Computed values

| Crystal | System | Functional | Remark | Result |
|---|---|---|---|---|
| bare W(110) | reaction Hf(MeCp)2Me2 → C14H19Hf* + H* (by C-H scission; Hf(MeCp)2Me2 = dimethylbis(methylcyclopentadienyl)hafnium) at a full inhibitor layer of acetylacetone (enol) (bound by Hacac → C5H7O2* + ½ H2; 2.7 per nm²), 1.48 nm² cell | optB88-vdW//r2SCAN+rVV10 | not checked against measurements; a product has no bond to the surface, and might desorb | reaction energy from the separated reactants to the adsorbed products 0.34 eV |
| amorphous HfO2 with 6.7 OH per nm² | reaction O-H* + HfCl4 → O-HfCl3* + HCl at a full inhibitor layer of benzotriazole (bound by benzotriazole + OH* → C6H4N3* + H2O; 4.2 per nm²), less one molecule per cell,, 1.19 nm² cell | r2SCAN+rVV10 | not checked against measurements; one patch of a glass that a learned potential made | ΔE$_{rxn}$ (separated reactants → separated products) -0.59 eV |
| bare C54-TiSi$_{2}$(001) slab | reaction C2H5O* + H2 → EtOH + H* at a full inhibitor layer of ethanol (bound by EtOH → C2H5O* + H*; 5.1 per nm²), 1.57 nm² cell | optB88-vdW//r2SCAN+rVV10 | r2SCAN+rVV10 missed its lab check on layers' densities and losses; other bonds change too; the reference surface relaxed to a lower form; the slab has a lower form; the surface rearranged as it relaxed | reaction energy from the separated reactants to the adsorbed products 0.50 eV; ΔE$_{rxn}$ (separated reactants → separated products) 1.69 eV; energy cost of desorbing the volatile by-product 1.19 eV |
| amorphous SiO$_{2}$ with an OH density of 4.1 nm⁻² and an adsorbed O-Ru(cymene)(chd·H)* left by O-H* + Ru(cymene)(chd) | reaction Ru(cymene)(chd·H)* + H2 → RuH(cymene)* + chd·H2, 1.45 nm² cell | rev-vdW-DF2//r2SCAN+rVV10 | not checked against measurements; a structure isn't fully relaxed; one patch of a glass that a learned potential made; the precursor's own reaction is doubtful; the slab has a lower form | reaction energy from the separated reactants to the adsorbed products 0.94 eV; ΔE$_{rxn}$ (separated reactants → separated products) 1.06 eV; energy cost of desorbing the volatile by-product 0.12 eV |